[r²SCAN+rVV10] Ce-doped t-ZrO2 (P42/nmc) at 6.25% of cation sites, with dopants filling successive neighbouring cation planes perpendicular to the polar-phase c axis, Zr30Ce2O64 supercell, zero stress: mean Z* of Ce = 5.40 e, mean Z* of Zr = 5.48 e, mean Z* of O = -2.74 e